formula; symmetry; case; theory; remark; result
monoclinic HfO2; P21/c; Co on Hf's site, net spin 5 μB at charge 0 and 4 μB at charge -1; HSE06; "the same atoms are lower as another defect; the host also self-traps holes; from an extrapolated curve; such barriers missed their lab check, and real ones can be far lower"; "classical barrier for hole capture at charge state -1 (configuration-coordinate diagram) 0.01 eV; hole capture barrier from Marcus theory (initial charge state -1) 0.02 eV"
InGaZnO4; P2/m; vacancy of Ga next to interstitial H, Ga and Zn ordered in rows, charge -2, Cs symmetry; HSE06 at r²SCAN's lattice; -; "hydrogen–oxygen bond distance in the defect center 0.978 Å; H···A distance (A = nearest acceptor faced by the defect H, here O) 2.096 Å"
alpha-quartz SiO2; No. 154; C dopant on an O site next to a C dopant on an O site, charge +1, spin 1/2, about C1 symmetry, nucleus: O with 2 Si at 1.57 to 1.64 Å, 2.98 Å from the atom with the most spin; PBEsol on HSE06 geometries; this charge is never the stable one; "¹⁷O Fermi contact term -2.71 MHz; uniaxial hyperfine constant b of the oxygen-17 nucleus (A∥ = a + 2b) -6.60 MHz; ¹⁷O NQCC -4.90 MHz; Voronoi spin population of the atom 0.037 electrons"
decomposition of adsorbed SiCl2N(C(CH3)(NCH(CH3)2))(CH(CH3)2) to adsorbed N,N'-diisopropylacetamidinate and adsorbed SiCl2 on the silicon-terminated (111) surface of CoSi2; -; iPr-amd: N,N'-diisopropylacetamidinate; r²SCAN+rVV10//rev-vdW-DF2; the same calculation in rev-vdW-DF2 missed its lab check; energy barrier for the surface reaction from the adsorbed initial state 0.94 eV
gaseous Zn(NH2)2; -; name: diamidozinc; ωB97X-D3(BJ); -; "stockholder (Hirshfeld) charge on Zn 0.53 e; net charge of each amido ligand from Hirshfeld population analysis -0.27 e"
freestanding (111)-oriented Hf0.5Zr0.5O2 thin film 5 cation layers thick, cut from the ferroelectric orthorhombic Pca2_1 phase; -; polarization along the c axis, alternating Hf/Zr layers, coverage of 1 HCl per 45 Å² on each surface; r²SCAN on r²SCAN+rVV10 geometries; "not checked against measurements; includes the effect of the field from its faces' net charge"; "surface excess energy per unit area relative to the parent crystal and gaseous HCl at 0 K, averaged over both sides 0.772 J/m2; E_form from bulk monoclinic P21/c and free molecular HCl at 0 K 273.4 meV per cation; total-energy change on adsorption per HCl added to the pristine slab (negative if stabilizing) -1.817 eV"
EtNH2 adsorbed on β-Si3N4(0001) with 6.0 NH2 and 6.0 NH per nm²; -; coverage 0.67 per nm², intact; r²SCAN+rVV10; -; shortest nonbonded H···N distance between adsorbate H and surface N 2.46 Å
splitting of an adsorbed C2H2 molecule into 2 CH adspecies on Mo(110); -; -; RPBE//rev-vdW-DF2; not checked against measurements; ΔE of reaction with adsorbates at infinite separation -0.05 eV
Si; No. 227; (111) cleavage with Pb replacing Si atoms at the fracture plane, Pb coverage 1.95 atoms nm⁻² or 1 per 4 primitive 1×1 cells, no net cell charge, cleavage through a 2.36 Å interlayer gap; HSE06 on r²SCAN geometries; "not checked against measurements; may depend on the slab's thickness; less certain, as the guest may lift the face's reconstruction"; "segregation energy per Pb atom from the bulk to the relaxed fracture surface (negative for an embrittler) -1.49 eV; relative change in relaxed work of separation with respect to the pure crystal -15.2 %; energy per unit cross-sectional area to cleave into two relaxed surfaces 2.59 J/m2"
Li2MgIn; Fm-3m; r2SCAN structure; r²SCAN + SOC + Boltzmann transport with a constant relaxation time; the same calculation in r2SCAN missed its lab check on Hall coefficients for a constant mean free path; ordinary low-field Hall coefficient RH at 295 K (negative for electrons) 0.939 ×10⁻¹⁰ m³/C
[Co(C3H2O4)(H2O)4] dissolved in water; -; "octahedral, quartet, ligand bound by 2 carboxyl O; ligand, in any protonation state: malonate"; ωB97M-V/SMD//B3LYP-D4 with no outer waters; -; "IAO net charge q(Co) 1.42 e; intrinsic atomic orbital charge on the malonate ligand -1.74 e; average intrinsic atomic orbital (IAO) charge per coordinated water molecule 0.08 e; maximum hydrogen IAO charge 0.432 e; Co spin population 2.79"
TiN(111), with a full layer of O in the places of the next N, and H on one O in three; -; "surface Ti atom (bonded to 3 O, and to 2 O of the adsorbate; 0.8 Å above the adsorbate-free surface's top heavy atom) beside reacted O3 (split into O (on Ti) and O2 (on Ti)), coverage 1.08 per nm²"; r²SCAN on r²SCAN+rVV10 geometries; "an idealized termination; other products may be lower"; "ground-state q_Bader(Ti) 2.17 e; final-state Bader charge of Ti, including the core-hole charge 1.87 e"
bare NiAl(110) surface; -; "O atom (bonded to C; O-C 1.17 Å) of intact adsorbed Co(CO)3(NO), at a coverage of 1.08/nm²"; r²SCAN+rVV10; -; height relative to the topmost heavy atom of the surface before adsorption 2.8 Å
clean ruthenium (0001) surface; -; "HfCl4 adsorbed on a full inhibitor layer of 1-hexyne (bound by BuCCH → C6H9* + ½ H2; 6.3 per nm²), less one molecule per cell,, 1.57 nm² surface unit cell"; optB88-vdW//r²SCAN+rVV10; not checked against measurements; adsorption energy for molecular (undissociated) adsorption, negative if favorable -0.49 eV
gas-phase ion-pair formation e⁻ + Ag(CNMe) → Ag⁺ + CNMe⁻ (as loosely held pieces) + e⁻; -; CNMe: methyl isocyanide; B2GP-PLYP-D3(BJ)//ωB97X-D3(BJ); not checked against measurements; thermodynamic threshold energy at 0 K 8.02 eV
Si2ON2; Cmc21; interstitial Ta; r²SCAN; -; "nearest-neighbour Ta–O distance, charge state +4 2.04 Å; nearest-neighbour Ta–O distance, charge state +3 2.08 Å; nearest-neighbour Ta–O distance, charge state 0 2.26 Å; nearest-neighbour Ta–N distance, charge state -1 2.22 Å; nearest-neighbour Ta–O distance, charge state -2 1.90 Å; nearest-neighbour Ta–N distance, charge state -3 2.25 Å"
gas-phase reaction C6H5NH2 + SiF(OSiH3)3 → HF + Si(OSiH3)3(NHC6H5); -; "second reactant: a molecular model of a fluoride; surface modeled: silica"; ωB97X-D3(BJ); -; "reaction entropy change ΔS at 298 K and a pressure of 1 bar -39.1 J/(mol K); zero-point vibrational energy contribution to the heat of reaction -7.3 kJ/mol"
reaction MoCl(NH2)(g) + e⁻ → MoCl⁺(g) + NH2(g) + 2e⁻; -; -; B2GP-PLYP-D3(BJ)//ωB97X-D3(BJ); not checked against measurements; thermodynamic threshold energy at 0 K 11.46 eV
isolated H⁰–Zr⁰ atom pair; -; lowest state found, referenced to the free atoms; scalar-relativistic CCSD(T); not checked against measurements; "interaction energy at a separation of 1.2 Å 1.894 eV; interaction energy at a separation of 1.3 Å 0.179 eV; interaction energy at a separation of 1.4 Å -0.996 eV; interaction energy at a separation of 1.5 Å -1.727 eV"
BuOH adsorbed on diamond(100)-(2×1), with one H on each dimer atom; -; coverage 0.99 per nm², intact; ωB97M-V//r²SCAN+rVV10; not checked against measurements; binding energy to the surface (negative if bound) -0.48 eV
hydroxylated α-Al2O3(0001) (15.3 bridging OH/nm²); -; "C atom (in C2H6Al; bonded to 3 H and Al; one of 2 alike) of the adsorbed product of the step O-H* + AlMe3 → O-AlMe2* + CH4, at a coverage of 0.73/nm²"; PBEsol ΔSCF on r²SCAN+rVV10 geometries; "its lab check passed, but had no case like this; the product may have lower forms"; C 1s binding energy (referenced to the vacuum level of the adsorbate-free surface, calibrated to one measured line) 287.05 eV
vacancy-compensated Y-doped Pca2₁ Hf0.5Zr0.5O2, Y on 12.5% of cation sites and vacancies on 3.12% of O sites; -; (111)-oriented film at 0% biaxial strain, single Hf14Zr14Y4O62 special quasirandom structure; r²SCAN; not checked against measurements; "⟨ε^S⟩, static relative permittivity 24.9; static dielectric constant normal to the film at fixed strain 24.2; mean high-frequency relative permittivity 4.70; ε11^S (static, a = long axis) 20.8; ε22(0), electronic plus ionic, at fixed strain 25.1; ε33^S (static, polar axis c) 28.7"
dissociation step *SiHCH3 → *CH3 + *SiH on the (111) facet of Cu; -; -; optB88-vdW//rev-vdW-DF2; not checked against measurements; ΔE of reaction with adsorbates at infinite separation 0.88 eV
Pt(100) substrate with a pseudomorphic V coating; -; -; PBEsol; the same calculation in r2SCAN+rVV10 missed its lab check on wetting; "ΔE per atom for adding monolayer 1 from unstrained bulk metal (< 0 for wetting) -0.10 eV; excess surface energy of the monolayer-covered substrate over the bare substrate, bulk-metal reference -0.21 J/m2; energy per film atom to move the first monolayer from on top of the substrate to just below its top layer -1.80 eV"